First-principles data

With r2SCAN+rVV10, we obtain for OsAl$_3$ (P4$_2$/mnm) a net magnetization of 0.00 Bohr magnetons per atom.
With the study of a defect in HSE06 (with r2SCAN's lattice and size correction), we obtain for $\mathrm{Zn_{i}}$ in ZnSnAsP (I2$_1$2$_1$2$_1$) an E$_C$ − E$_D$ (HSE06) of 0.04 eV and a depth of the deepest CTL from the closest band edge (HSE06 hybrid functional) of 0.37 eV.
Calculations on Ge$_3$As$_2$Te$_6$(0001) surface (R-3m) with r2SCAN+D4 yield an IP of 4.56 eV.
Calculations on ZrCu6Si2 (P4/mmm) with DFT (r2SCAN) yield a surface energy for the energetically favored orientation and termination of 1.49 J/m² and a work function ϕ of the energetically favoured termination of the easiest-to-form crystal face of 4.66 eV.